* ordered Hf0.5Zr0.5O2 [P-1], O-site H, at the 2i position of the ordered alloy, a site surrounded by 1 Hf, 2 Zr and 1 O atoms at 2.20 Å on average: DFT-HSE06 (remark: this charge state isn't settled) nearest-neighbour distance d_NN of H (neighbour: Hf), charge -2 1.97 Å, magnitude of the H displacement from its lattice site for defect charge -2 1.32 Å